First-principles data

Crystal & Case & Functional & Result \\
\hline
aqueous species Fe(C$_{3}$H$_{4}$N$_{2}$)$_{2}$(H$_{2}$O)$_{4}$³⁺ & octahedral, sextet, ligand bound by 2 ring N, protonated at ring N ×2; ligand, in any protonation state: imidazole & B3LYP-D4/C-PCM with no outer waters & bond length from Fe to the ligand's ring N 2.039 Å; shortest bond length from Fe to water 2.065 Å; longest bond length from Fe to water 2.105 Å \\
aqueous species Fe(C$_{2}$H$_{5}$N$_{4}$)(OH)(H$_{2}$O)$_{4}$³⁺ & octahedral, sextet, ligand bound by 1 ring N, protonated at ring N ×2; ligand, in any protonation state: 3-amino-1,2,4-triazole & B3LYP-D4/C-PCM with no outer waters & bond length from Fe to the ligand's ring N 2.107 Å; bond length from Fe to hydroxide 1.837 Å; shortest bond length from Fe to water 2.088 Å; longest bond length from Fe to water 2.170 Å \\